Simulation summary

Formula	Theory	Remark	Result
melt-quenched amorphous W74Pt8P18	r²SCAN	a learned potential made the glass	density 16.763 g/cm³; mean coordination 11.957; mean bond length 2.801 Å; formation energy 0.142 eV/atom
melt-quenched amorphous Fe51Co12B26P11	r²SCAN	a learned potential made the glass	density 6.96 g/cm³
glassy (SiO2)0.702(Al2O3)0.19(TiO2)0.107	r2SCAN+rVV10	a learned potential made the glass	density 2.539 g/cm³; Young's modulus 79.570 GPa; mean coordination of the cations 4.136; mean bond length 1.697 Å; formation energy -3.021 eV/atom
melt-quenched amorphous Co52Fe36B12	r²SCAN	a learned potential made the glass	density 8.09 g/cm³
glassy Si0.53Ca0.47O0.813N0.478	r2SCAN+rVV10	a learned potential made the glass	density 2.95 g/cm³
glassy (ZnO)0.46(SnO2)0.23(GeO2)0.17(WO3)0.14	r2SCAN+rVV10	a learned potential made the glass	density 5.89 g/cm³
glassy As24S76	r2SCAN+rVV10	a learned potential made the glass	density 2.664 g/cm³; Young's modulus 12.625 GPa; mean coordination 2.233; mean bond length 2.201 Å; formation energy 0.002 eV/atom
amorphous Si88B12 oxynitride with 84% N	r2SCAN+rVV10	a learned potential made the glass	density 2.881 g/cm³; Young's modulus 217.566 GPa; mean coordination of the cations 3.882; mean bond length 1.701 Å; formation energy -1.283 eV/atom
melt-quenched amorphous Zr72Ni22Mo6	r²SCAN	a learned potential made the glass	density 7.056 g/cm³; mean coordination 12.387; mean bond length 3.053 Å; formation energy -0.079 eV/atom
amorphous Hf53La24Ta16Ti7 oxide	r2SCAN+rVV10	a learned potential made the glass	density 8.045 g/cm³; Young's modulus 118.747 GPa; mean coordination of the cations 6.461; mean bond length 2.189 Å; formation energy -3.615 eV/atom
amorphous Si67La19Ti14 oxide	r2SCAN+rVV10	a learned potential made the glass	density 3.28 g/cm³
amorphous Sn67Zn33 oxide	r2SCAN+rVV10	a learned potential made the glass	density 6.313 g/cm³; Young's modulus 118.004 GPa; mean coordination of the cations 5.335; mean bond length 2.045 Å; formation energy -1.704 eV/atom
glassy Y0.63Sc0.21Zr0.09Hf0.07O1.053N0.351	r2SCAN+rVV10	a learned potential made the glass	density 5.21 g/cm³
glassy (SiO2)0.66(BaO)0.34	r2SCAN+rVV10	a learned potential made the glass	density 3.670 g/cm³; Young's modulus 56.138 GPa; mean coordination of the cations 5.220; mean bond length 2.206 Å; formation energy -3.136 eV/atom
amorphous Si82Al9Sr9 oxide	r2SCAN+rVV10	a learned potential made the glass	density 2.509 g/cm³; Young's modulus 66.160 GPa; mean coordination of the cations 4.203; mean bond length 1.768 Å; formation energy -3.033 eV/atom
glassy Zr0.57Al0.27Y0.16O1.53N0.17	r2SCAN+rVV10	a learned potential made the glass	density 5.08 g/cm³
amorphous Co55P25Zr15B5	r²SCAN	a learned potential made the glass	density 7.33 g/cm³
glassy (ZnO)0.44(In2O3)0.17(SnO2)0.302(Al2O3)0.088	r2SCAN+rVV10	a learned potential made the glass	density 5.981 g/cm³; Young's modulus 112.623 GPa; mean coordination of the cations 5.049; mean bond length 2.039 Å; formation energy -1.916 eV/atom
glassy Si13Sb7Te80	r2SCAN+rVV10	a learned potential made the glass	density 5.269 g/cm³; Young's modulus 18.957 GPa; mean coordination 2.447; mean bond length 2.713 Å; formation energy 0.057 eV/atom
glassy (In2O3)0.342(ZnO)0.523(WO3)0.134	r2SCAN+rVV10	a learned potential made the glass	density 6.565 g/cm³; Young's modulus 93.068 GPa; mean coordination of the cations 5.104; mean bond length 2.073 Å; formation energy -1.778 eV/atom
glassy Si0.52Al0.48O1.324N0.291	r2SCAN+rVV10	a learned potential made the glass	density 2.733 g/cm³; Young's modulus 121.936 GPa; mean coordination of the cations 4.197; mean bond length 1.738 Å; formation energy -2.658 eV/atom
glassy Y0.67Hf0.26Zr0.07O0.764N0.6	r2SCAN+rVV10	a learned potential made the glass	density 6.264 g/cm³; Young's modulus 113.878 GPa; mean coordination of the cations 5.631; mean bond length 2.254 Å; formation energy -2.824 eV/atom
amorphous Ge23Te48Se29	r2SCAN+rVV10	a learned potential made the glass	density 4.97 g/cm³
glassy (SnO2)0.83(In2O3)0.17	r2SCAN+rVV10	a learned potential made the glass	density 6.75 g/cm³
glassy (SiO2)0.682(Nb2O5)0.176(ZrO2)0.082(TiO2)0.059	r2SCAN+rVV10	a learned potential made the glass	density 3.21 g/cm³
glassy (SiO2)0.802(Li2O)0.198	r2SCAN+rVV10	a learned potential made the glass	density 2.35 g/cm³
amorphous Sb33In14Te53	r2SCAN+rVV10	a learned potential made the glass	density 5.950 g/cm³; Young's modulus 25.589 GPa; mean coordination 3.000; mean bond length 2.900 Å; formation energy -0.094 eV/atom
glassy (PbO)0.588(Bi2O3)0.176(TeO2)0.235	r2SCAN+rVV10	a learned potential made the glass	density 7.73 g/cm³
glassy (SnO2)0.718(In2O3)0.282	r2SCAN+rVV10	a learned potential made the glass	density 6.72 g/cm³
amorphous Ge26Te74	a learned potential	-	density 5.307 g/cm³; number density 28.208 atoms/nm³; mean coordination 2.665
glassy (HfO2)0.68(SiO2)0.32	r2SCAN+rVV10	a learned potential made the glass	density 7.029 g/cm³; Young's modulus 118.609 GPa; mean coordination of the cations 5.502; mean bond length 1.988 Å; formation energy -3.448 eV/atom
glassy (In2O3)0.379(SnO2)0.621	r2SCAN+rVV10	a learned potential made the glass	density 6.709 g/cm³; Young's modulus 116.640 GPa; mean coordination of the cations 5.789; mean bond length 2.120 Å; formation energy -1.782 eV/atom